First-principles data

AlFe2BiO6 in R3, (0001) biaxial strain, ε = -0.8% by GGA-PBE -> strain normal to the (0001) plane 0.833 %
Al5Ni2 in R-3m, (0001) biaxial strain, ε = +1.6% by DFT-LDA -> strain normal to the (0001) plane -0.741 %
VCsBr3 in P6_3/mmc, (0001) biaxial strain, ε = -3% by GGA-PBEsol -> strain normal to the (0001) plane 1.028 %
low quartz (SiO2), (0001) biaxial strain, ε = -3% by GGA-PBEsol -> strain normal to the (0001) plane 0.619 %